DFT results

According to DFT-r2SCAN, YAuTl (#189) has a compression modulus of 86 GPa. At the DFT-r2SCAN level, RbTlCl2 (Fd-3m) shows a compression modulus of 19 GPa. According to DFT-r2SCAN, α-CsCl (Pm-3m) has a compression modulus of 18 GPa. In the lab, it shows a bulk modulus of 18.2 GPa (isothermal, zero pressure). At the DFT-r2SCAN level, Al3NSO6 (R3m) shows a compression modulus of 192 GPa. At the DFT-r2SCAN level, BaSc2OF6 (Cmcm) shows a compression modulus of 101 GPa. According to DFT-r2SCAN, TaMoC2 (#166) has a compression modulus of 341 GPa. At the DFT-r2SCAN level, Ni5Ga3 (Pmm2) shows a compression modulus of 189 GPa. According to DFT-r2SCAN, TiW2Re2C4 (#166) (spin-restricted) has a compression modulus of 366 GPa.